r2SCAN, with HSE06's ε∞ predicts that zirconium vanadium oxide (Zr₁₁VO₂₄) (space group P1, triclinic) has an ω_max(Γ) with LO–TO splitting of 827 cm-1. HSE06 gives magnesium manganese selenide (Mg₄MnSe₅) (space group I4̄, tetragonal) a theoretical min. direct gap of 3.35 eV and a theoretical band gap including spin-orbit coupling of 3.31 eV. r2SCAN predicts that W₂Mo₅ intermetallic (space group R3̄m, rhombohedral) has a formation energy per atom of -0.01 eV per atom. HSE06 predicts that ZnCrO4 (space group Cmcm) has a theoretical min. direct gap of 3.34 eV. r2SCAN+rVV10 predicts that Sm₆Ge₃Se₁₄ (space group P3, trigonal) has a shear modulus G of 30 GPa and an E of 78 GPa. a photodiode's simulation (drift-diffusion, with HSE06's gap and AMSET on r2SCAN's bands) predicts that dysprosium gallium oxide (Dy₃GaO₆) (space group Cmc2₁, orthorhombic) has a photodiode 3 dB bandwidth of 9.57 GHz, a bandwidth × quantum efficiency of 9.49 GHz, a photocurrent density at saturation of 2266.2 A/cm² and a QE (λ = 213 nm) of 99 %. r2SCAN gives Tb2Fe12P7 (space group Pm) (remark: 4f moments left out; the magnetic order is undecided) a net magnetic moment μ of 0.20 μB per atom. r2SCAN+rVV10 gives silver magnesium indium selenide (AgMgInSe₃) (space group Cm, monoclinic) a K_0 of 52 GPa. r2SCAN+rVV10 gives the (001) facet of lead zirconium sulfide (PbZrS₃) (space group Pnma, orthorhombic) a surface energy σ of 0.29 J m-2. PBEsol, for the best-conducting or the mean polarisation gives molybdenum germanide (Mo₅Ge₃) (space group I4/mcm, tetragonal) (wavelength: 250, thickness: 10) (remark: above a zero of ε1 at 0.41 eV that is too damped to count) an energy of the lowest-lying plasmon mode for the most conducting or the mean polarization of 21.51 eV. the Boltzmann equation for a metal (r2SCAN, scaled by Ziman's formula, with PBEsol's spin-orbit correction) gives LuMg₂Ir intermetallic (space group Cmcm, orthorhombic) a r2SCAN Ziman electron-phonon resistivity at 77 K, SOC-corrected where applicable of 4.38 micro-ohm cm. r2SCAN predicts that the (021) surface of Ru2Ge3 (space group Pbcn) has a work function Φ of 4.59 eV. HSE06 gives BaGeO3 (space group P212121) a theoretical min. direct gap of 5.55 eV and a theoretical band gap including spin-orbit coupling of 5.48 eV. r2SCAN predicts that molybdenum germanide (MoGe₂) (space group Pnma, orthorhombic) has a K_0 of 172 GPa. r2SCAN gives lead zirconium titanium oxide (Pb₂ZrTiO₆) (space group Fm3̄m, cubic) (remark: with spin-orbit coupling) a decomposition energy ΔE_d (compound minus competing phases) of 69 meV atom⁻¹. HSEsol predicts that barium calcium gallium oxide (BaCaGa₄O₈) (space group Imm2, orthorhombic) has a theoretical bandgap energy of 4.94 eV. HSE06 with independent particles, at 193 nm gives LiScF4 (space group I41/a) a Δn at 193 nm (HSE06 bands, for hν < direct E_g) of 0.008 and an index of refraction at λ = 193 nm (HSE06, if hν is below the direct bandgap) of 1.62. r2SCAN predicts that lanthanum titanium oxide (LaTi₂O₅) (space group Pmmn, orthorhombic) has a density of 4.84 g/cm3, a decomposition energy ΔE_d (compound minus competing phases) of 62 meV atom⁻¹ and a cohesive energy per atom of 6.87 eV per atom. r2SCAN+rVV10 predicts that sodium strontium gallium phosphide (Na₃Sr₃GaP₄) (space group P6₃mc, hexagonal) has a formation energy per atom of -0.96 eV per atom. r2SCANh, of the electrons alone, at long wavelengths gives orthorhombic LiInSe₂ a birefringence of 0.043 and a refractive index of 2.254. Experiment gives LiInSe2 (Pna21) a refractive index of 2.2522 (single crystal, at 10000 nm, middle principal value, as-grown crystal, n_Y). r2SCAN predicts that scandium oxide (Sc₆O₅) (space group C2/m, monoclinic) has a plasma energy ħω_p (r2SCAN) of 3.14 eV, a ρ(300 K) for 8 nm × 8 nm wire from r2SCAN of 92.0 micro-ohm cm, a Ziman resistivity ρ_e-ph at T = 77 K (r²SCAN) of 8.08 micro-ohm cm, a τ_Drude (300 K, r2SCAN) of 5.8 fs, a temperature coefficient of resistivity (TCR) due to electron-phonon scattering at 300 K of 0.406 % per K and a resistivity anisotropy ρ_max/ρ_min (r2SCAN) of 1.40. r2SCAN+U gives olivine Mn₂GeO₄ a shear modulus G of 47 GPa and an E of 124 GPa. HSE06 predicts that high-temperature tetragonal NbO(PO₄) has a theoretical min. direct gap of 5.28 eV, a theoretical band gap including spin-orbit coupling of 4.99 eV, a density of 3.95 g/cm3 and a decomposition energy ΔE_d (compound minus competing phases) of 22 meV atom⁻¹. r2SCAN+U gives Nd2NiMnO6 (space group P21/c) (remark: 4f moments left out) a net magnetic moment μ of 0.50 μB per atom.